compound  symmetry  system  method  ionization potential (IP) [eV]
H<sub>2</sub>SSeY<sub>2</sub>(11-20) surface  P-3m1  7.5 Å film  WC  5.09
Br<sub>4</sub>Cl<sub>2</sub>SeTl<sub>2</sub>(101) surface  I4/m  17.4 Å film  EV93  6.20
AsRhTe  -  (001)-oriented film, about 12 Å thick, with Sb for the outermost As  hybrid DFT (HSE06)  5.12
cesium potassium iodide (Cs<sub>2</sub>KI<sub>3</sub>)  -  (11-20)-oriented film, about 10 Å thick ({110} on the underlying cubic axes), with Na for the outermost Cs  DFT (r2SCAN)  5.65
Pb<sub>4</sub>S<sub>3</sub>Se<sub>2</sub>Sn(010) surface  Cm  4.2 Å film  DFT (r2SCAN)  4.91
CsHS(101) surface  I4/m  6.0 Å film  hybrid DFT (HSE06)  5.15
strontium calcium germanide (SrCaGe)  P4/nmm  (100) slab, 17.1 Å film  PBEsol+D3(BJ)  2.86
InGa2P3  C2/m  (100) surface, 6.0 Å film  DFT (PBEsol)  4.44
magnesium cadmium sulfide (MgCd<sub>2</sub>S<sub>3</sub>)  P-3m1  (10-10) slab, 9.8 Å film  DFT (r2SCAN)  5.32
TiSiO4  P-421m  (001) surface, 11.4 Å film  hybrid DFT (HSE06)  6.06
Ag<sub>2</sub>SSnTe<sub>2</sub>(100) surface  Cmc2<sub>1</sub>  13.2 Å film  rev-vdW-DF2  4.98
AgAsLi<sub>2</sub>S<sub>4</sub>(100) surface  I-42m  5.5 Å film  DFT (r2SCAN)  6.16